SrAu3Zn2 (P6/mmm), substitutional gallium on the zinc site, 1 of 12 replaced
functional: DFT (PBEsol)
ΔE_sub: -0.1 eV

K2HgGeI6 (R3), substitutional cadmium on the mercury site, 1 of 4 replaced
functional: HSE06 hybrid DFT
remark: doubtful: it includes the strain energy of another functional's geometry
ΔE_sub: -0.5 eV

Sc6Cu5Zn (Cmmm), substitutional hafnium on the scandium site (next to 7 Cu, 6 Sc and 1 Zn), 1 of 18 replaced
functional: r2SCAN meta-GGA
ΔE_sub: 0.4 eV

Sn3GeSi6 (Cm), substitutional gallium on the tin site (site 1 of 3), 1 of 9 replaced
functional: r2SCAN meta-GGA
ΔE_sub: -0.1 eV

hexagonal YGaO3 (P63cm), substitutional manganese on the gallium site, 1 of 6 replaced
functional: r2SCAN meta-GGA
ΔE_sub: -0.2 eV

TiO (titanium monoxide) (Pm), substitutional sulfur on the oxygen site (site 1 of 9), 1 of 18 replaced
functional: MACE-MPA-0 (machine-learned potential)
ΔE_sub: 3.8 eV

Ga6AlP4As3 (Imm2), Ge substituting for P (site 2 of 4), 1 in 8
functional: r2SCAN meta-GGA
ΔE_sub: 1.7 eV

HfMoGe (P31m), W substituting for Hf, 1 in 9
functional: PET-OMAD-S (machine-learned potential)
ΔE_sub: 1.6 eV